Computed values

RPBE gives the bcc W(110) / 4 atomic planes of bcc Ta(110) / hcp Ru(0001) junction (listed from the bottom up, matched at 5:5:6 surface cells, strained by up to 2.7%, each crystal's close-packed rows turned from the last one's by 0° then 19°) (remark: the same calculation in r2SCAN missed its lab check; an idealized interface) a work of adhesion (between the lower W and the Ta) of 5.68 J/m² and a Dupré work of adhesion of the Ta/upper Ru interface of 4.39 J m⁻². RPBE gives the fcc Ir(111) / C54 TiSi2(001) junction (listed from the bottom up, matched at 3:1 surface cells, strained by up to 0.7%, close-packed rows parallel, with a the shortest axis and c the longest) (remark: the same calculation in r2SCAN missed its lab check; an idealized interface) a W_adh, TiSi2 on Ir of 4.38 J m⁻². PBEsol predicts that the coincidence interface of Ir(111) with Al-terminated α-Al2O3(0001) (matched at 3:1 surface cells, rotated by 30°, Al2O3 strained by -1.1% and -1.1%) (remark: the same calculation in r2SCAN missed its lab check; an idealized interface) has a work of adhesion, W_ad of 1.25 J m⁻². r²SCAN gives the CsCl-type RuAl(110) / 4 atomic planes of rock-salt TiN(001) / CsCl-type RuAl(110) junction (listed from the bottom up, matched at 7:10:7 surface cells, strained by up to 0.9%, each crystal's close-packed rows turned from the last one's by 9° then 9°) (remark: this method missed its lab check; an idealized interface; it has moments that may be an artifact; a lower structure may exist) a work of adhesion between TiN and upper RuAl of 2.17 J m⁻². r²SCAN gives the fcc Au (bottom) / fcc Ir (top) interface on (111) planes (listed from the bottom up, matched at 12:13 surface cells, strained by up to 1.5%, each crystal's close-packed rows turned from the last one's by 16°) (remark: this method missed its lab check; an idealized interface) a work of adhesion between the lower Au and the upper Ir of 2.41 J m⁻². RPBE gives the fcc Cu(111) / D022 Al3Hf(112) junction (listed from the bottom up, matched at 15:3 surface cells, strained by up to 3%, each crystal's close-packed rows turned from the last one's by 11°) (remark: the same calculation in r2SCAN missed its lab check; an idealized interface) a W_adh, Al3Hf on Cu of 2.20 J m⁻². RPBE gives the fcc Cu(111) / C40 TaSi2(0001) junction (listed from the bottom up, matched at 13:4 surface cells, strained by up to 2.4%, each crystal's close-packed rows turned from the last one's by 14°) (remark: the same calculation in r2SCAN missed its lab check; an idealized interface) a W_adh, TaSi2 on Cu of 2.20 J m⁻². PBEsol gives the Al-terminated θ-CuAl2(110) / 7 atomic planes of N-terminated rock-salt TaN(111) / Al-terminated θ-CuAl2(110) junction (listed from the bottom up, matched at 3:7:3 surface cells, strained by up to 2.1%, each crystal's close-packed rows turned from the last one's by 17° then 17°) (remark: the same calculation in r2SCAN missed its lab check; an idealized interface) a work of adhesion between TaN and upper CuAl2 of 1.03 J m⁻².